Calculated properties

[HSE] CoNiCuAl2 (space group P3m1, #156): theoretical bandgap = 0.00 eV
[HSE] Ca6ZnAl (space group I4/mmm), (100) surface, 7.9 Å film: work function φ = 2.99 eV
[r2SCAN+rVV10] Ca2Cu2Sn (space group C2/c, #15), (100) slab, t_film = 14.1 Å: average DOS within approximately ±0.2 eV of the Fermi level = 0.410 states/eV per atom
[r2SCAN+D3(BJ)-ATM] Ir5GaAl4 (space group P4/mmm, #123), neutral Ga_Al center (site 2 of 2), 40-atom simulation cell: average DOS within approximately ±0.4 eV of the Fermi level = 0.358 states/eV per atom
[HSEsol] KZnSb (space group P-6m2, #187): theoretical lowest direct band-gap energy E_dir = 1.179 eV
[r²SCAN] Ta5NbRh2 (space group P-4m2, #115), neutral V_Rh center, 32-atom simulation cell: average outward displacement of the defect's nearest neighbors = -0.002 angstrom, maximum atomic displacement in the host lattice = 0.020 angstrom
[PBEsol+DMFT] Mn2Sb2O7 (space group Fd-3m, #227), neutral V_O center (4-fold site), 44-atom simulation cell (remark: not the ground state): largest long-lived d-shell local moment in the paramagnetic state = 4.888 μB, maximum equal-time d-shell moment = 4.899 μB
[r²SCAN] GeO2 (space group Cc, #9), (010) slab, t_film = 8.9 Å (remark: doubtful: the cells may differ in a second way, such as a distortion that only some of them made, so their differences needn't come from the stated change): ionization potential = 8.61 eV
[r²SCAN] Hf5MnRh4 (space group P4/mmm, #123), (110) slab, t_film = 6.8 Å (remark: doubtful): work function φ = 4.02 eV
[r²SCAN] Ta3W13 (space group Amm2), neutral C interstitial, 32-atom cell, Ta-rich: E_f = 1.18 eV
[GGA-PBEsol] Ir2Al8Ge (space group C2/m, #12), Sn_Al center (15-fold site), 12.5% Sn-doped: average DOS within approximately ±0.4 eV of the Fermi level = 0.218 states/eV per atom
[SG4] Hf6NiSi2 (space group P-62m, #189), Ge_Si center, 1 out of 6 (remark: doubtful: it includes the strain energy of another functional's geometry): ΔE_sub = 0.10 eV
[HSE] BaSrHfS4 (space group Cmmm, #65): a = 6.966 angstrom, unit-cell parameter b = 15.41 angstrom, c-axis length = 6.967 angstrom, density = 4.724 g/cm³, average nearest-neighbour interatomic distance = 2.632 angstrom, mean Ba–neighbor distance (9 nearest neighbors) = 3.365 angstrom
[r2SCAN+rVV10] ZnVO3 (space group Cmcm, #63): total magnetic moment per atom = 0.20 Bohr magnetons per atom
[GGA-PBEsol] Ga2SeS, neutral S-on-Ga antisite (next to 1 Ga, 2 S and 1 Se) in a sheet, 32-atom cell: theoretical widest DOS gap near the Fermi level E_F = 1.275 eV, theoretical occupied-unoccupied gap = 0.411 eV
[r²SCAN] PbSnO3 (space group R-3, #148), (11-20) slab, t_film = 8.2 Å: electron affinity = 3.34 eV